Calculated properties

## low quartz (SiO₂), pair made of a B-for-Si substitution and a N-for-O substitution, charge -1, spin 1/2, about C1 symmetry, nucleus: O with 2 Si at 1.60 to 1.63 Å, 2.73 Å from the atom with the most spin, the higher in isotropic coupling's size of 2 such
PBEsol on HSE06 geometries results
¹⁷O isotropic hyperfine coupling constant: -3.42 MHz
¹⁷O dipolar hyperfine coupling T (A∥ = a_iso + 2T): -6.16 MHz
oxygen-17 quadrupole coupling constant (QCC): -5.00 MHz
net spin within the atom's Voronoi cell: 0.035 electrons

## monoclinic HfO₂, Cr-for-Hf substitution, charge +2, spin 1, about C1 symmetry, nucleus: O with 3 Hf at 2.15 to 2.20 Å and 1 O at 2.38 Å, 2.96 Å from the atom with the most spin
HSE results
remark: a lower, rearranged state exists
¹⁷O isotropic hyperfine coupling constant: -25.8 MHz
¹⁷O dipolar hyperfine coupling T (A∥ = a_iso + 2T): -61.1 MHz
oxygen-17 quadrupole coupling constant (QCC): -12.7 MHz
asymmetry parameter η: 0.04
net spin within the atom's Voronoi cell: 0.784 electrons
spin-up minus spin-down s occupation in the atom's PAW sphere: 0.012 electrons

## α-Al₂O₃ [R3̄c, no. 167], oxygen divacancy, charge +1, spin 1/2, about Ci symmetry, nucleus: O with 4 Al at 1.85 to 2.00 Å, 1.95 Å from the atom with the most spin, mean of 2 alike
DD-PBE0 on HSE06 geometries results
¹⁷O isotropic hyperfine coupling constant: -22.4 MHz
¹⁷O dipolar hyperfine coupling T (A∥ = a_iso + 2T): -3.55 MHz
oxygen-17 quadrupole coupling constant (QCC): 2.86 MHz
net spin within the atom's Voronoi cell: 0.024 electrons